Calculated properties

1. diamond (C), B_C-B_C complex, trigonal D3d center with net charge 0: RPBE at r2SCAN's lattice average B–C distance over 3 neighbors for the second of the defect's two B atoms 1.537 Å, ⟨d(B–C)⟩ over 3 C neighbors of one of the defect's two B atoms 1.537 Å